DFT results

Within HSE06, a near-interfacial N DB site (backed by one Al and two Ga) with fluorine added to it in the Al2O3/Al0.25Ga0.75N(0001) heterostructure (1.3 Å inside Al0.25Ga0.75N from interface 2, Al2O3/Al0.25Ga0.75N on the (000-1) N face) (remark: one site in one model; shallow levels aren't counted; a lower structure may be missing; the passivant doesn't stay bonded at the defect; the defect moves or rebonds away from this site) is found to have a stable charge with the Fermi level at the VBM of Al0.25Ga0.75N of 0.00 e and a stable charge with the Fermi level at the CBM of Al0.25Ga0.75N of -2 e. Within TASK, the Se_N substitutional at an N dangling-bond site with two Si and one Ga neighbour, near a Si3N4/polar-face Al0.25Ga0.75N interface (within amorphous Si3N4, 1.3 Å from interface 1 (Al0.25Ga0.75N (0001), metal face, against Si3N4)) (remark: one site in one model; shallow levels aren't counted; the defect moves or rebonds away from this site) is found to have a stable charge with the Fermi level at the VBM of Al0.25Ga0.75N of 2 e and a stable charge with the Fermi level at the CBM of Al0.25Ga0.75N of 0.00 e. Within TASK, an N vacancy close to the SiO2/Al0.25Ga0.75N interface for the two polar orientations of Al0.25Ga0.75N (1.3 Å into the Al0.25Ga0.75N from interface 1, the metal face, (0001), of Al0.25Ga0.75N against SiO2, at a site bonded to 1 Al + 3 Ga) (remark: one site in one model; shallow levels aren't counted; the defect moves or rebonds away from this site) is found to have a stable charge with the Fermi level at the VBM of Al0.25Ga0.75N of 3 e.